Crystal	System	Theory	Remark	Result
clean Cu(111) surface	reaction SiMe2Cl2 → C2H5Cl2Si* + H* (by C-H scission; SiMe2Cl2 = dichlorodimethylsilane), 0.88 nm² cell	rev-vdW-DF2//r2SCAN+rVV10	not checked against measurements	reaction energy with the products still adsorbed and the surface annealed, referenced to the separated reactants 0.22 eV
clean W(110) surface	reaction Hf(NMe2)4 → C8H23HfN4* + H* (by C-H scission; Hf(NMe2)4 = tetrakis(dimethylamido)hafnium) at a full inhibitor layer of acetone (bound by acetone → C3H5O* + ½ H2; 4.7 per nm²), 1.48 nm² cell	r2SCAN+rVV10	not checked against measurements; a product has no bond to the surface, and might desorb	ΔE<sub>r</sub> for forming the adsorbed products from the non-interacting reactants 0.17 eV
clean TiN(100)	reaction [C4H9S]* + TiBr4 → Br* + [C4H9S]TiBr3 at a full inhibitor layer of butanethiol (bound by BuSH → C4H9S* + ½ H2; 5.6 per nm²), less one molecule per cell,, 1.78 nm² cell	rev-vdW-DF2//r2SCAN+rVV10	not checked against measurements; in the adsorbed product the ligand only bridges to the surface; other bonds change too; the reference layer relaxed to a lower form	ΔE<sub>r</sub> for forming the adsorbed products from the non-interacting reactants -0.03 eV
a-HfO<sub>2</sub> with an OH site density of 6.7 sites/nm²	reaction O-H* + Y(MeCp)3 → O-Y(MeCp)2* + MeCpH (Y(MeCp)3 = tris(methylcyclopentadienyl)yttrium) at a full inhibitor layer of aniline (bound by aniline + OH* → C6H6N* + H2O; 4.2 per nm²), less one molecule per cell,, 1.19 nm² cell	ωB97M-V//r2SCAN+rVV10	not checked against measurements; a surface atom is drawn up, over an unknown barrier; one patch of a glass that a learned potential made	ΔE<sub>r</sub> for forming the adsorbed products from the non-interacting reactants 0.81 eV
bare Ru(0001)	reaction C8H10N* + H2 → PhNMe2 + H* at a full inhibitor layer of N,N-dimethylaniline (bound by PhNMe2 → C8H10N* + ½ H2; 1.9 per nm²), 1.57 nm² cell	r2SCAN+rVV10	this method missed its lab check on layers' densities and losses	ΔE<sub>r</sub> for forming the adsorbed products from the non-interacting reactants -0.85 eV; reaction energy to the fully separated products, referenced to the separated reactants 1.66 eV; E<sub>des</sub> of the gaseous product 2.51 eV
a-SiO<sub>2</sub> with an OH site density of 4.1 sites/nm²	reaction O-[C3H9Si]* + Si(NCO)4 → O-Si(NCO)3* + [C3H9Si]NCO at a full inhibitor layer of (dimethylamino)trimethylsilane (bound by SiMe3(NMe2) + H* → SiC3H9* + C2H7N; 2.8 per nm²), 1.45 nm² cell	rev-vdW-DF2//r2SCAN+rVV10	not checked against measurements; one patch of a glass that a learned potential made; the slab has a lower form	ΔE<sub>r</sub> for forming the adsorbed products from the non-interacting reactants -0.53 eV
Si(100)-(2×1) surface with one OH and one H per dimer and all OH groups aligned on one side of the row	reaction Ru(dmbd)(CO)3 → Ru(dmbd)(CO)2* + CO (Ru(dmbd)(CO)3 = tricarbonyl(2,3-dimethylbutadiene)ruthenium), 1.18 nm² cell	r2SCAN+rVV10	not checked against measurements	ΔE<sub>r</sub> for forming the adsorbed products from the non-interacting reactants 0.79 eV; reaction energy to the fully separated products, referenced to the separated reactants 0.91 eV; E<sub>des</sub> of the gaseous product 0.12 eV
amorphous Si<sub>3</sub>N<sub>4</sub> with F and NH surface densities of 4.3 and 4.3 nm⁻², respectively	reaction RuCp2 → Ru(C5H5)* + C5H5* (opening one of the surface's Si-N bonds; RuCp2 = bis(cyclopentadienyl)ruthenium), 1.16 nm² cell	r2SCAN+rVV10	not checked against measurements; its edge-sharing tetrahedra may be unusually reactive; one patch of a glass that a learned potential made; the slab has a lower form	ΔE<sub>r</sub> for forming the adsorbed products from the non-interacting reactants 2.05 eV
amorphous MoO3 with 4.1 OH per nm² (a model of molybdenum's native oxide), carrying the product of O-H* + MoCl5 → O-MoCl4* + HCl (with that O pulled off the surface)	reaction MoOCl4* + H2 → MoHCl4(OH)*, 1.46 nm² cell	HSE06-D3(BJ)//r2SCAN+rVV10	not checked against measurements; one patch of a glass that a learned potential made; the precursor's own reaction is doubtful	ΔE<sub>r</sub> for forming the adsorbed products from the non-interacting reactants 0.80 eV
Mo(110) with a (2×1) overlayer of 0.5 ML O in threefold hollow sites	reaction MoCl5 → MoCl4* + Cl* at a full inhibitor layer of butanethiol (bound by BuSH → C4H9S* + ½ H2; 5.0 per nm²), 1.82 nm² cell	optB88-vdW//r2SCAN+rVV10	not checked against measurements; includes a rearrangement of the surface	ΔE<sub>r</sub> for forming the adsorbed products from the non-interacting reactants -0.65 eV
hydroxylated (-111) surface of monoclinic ZrO<sub>2</sub>, with 4.5 bridging OH groups per nm²	reaction C2H5O* + H2O → EtOH + OH* at a full inhibitor layer of ethanol (bound by EtOH + OH* → C2H5O* + H2O; 4.5 per nm²), 1.33 nm² cell	ωB97M-V//r2SCAN+rVV10	r2SCAN+rVV10 missed its lab check on layers' densities and losses; other bonds change too	reaction energy to the fully separated products, referenced to the separated reactants 0.37 eV; E<sub>des</sub> of the gaseous product 0.65 eV